DFT results

compound, space group, functional, remark, formation enthalpy [eV per atom]
Sc₃Zr₃MnSb₂, P6̄2m, DFT (PBEsol), doubtful: it relaxed to a cell whose proportions differ from the given one's by over 8%, -0.6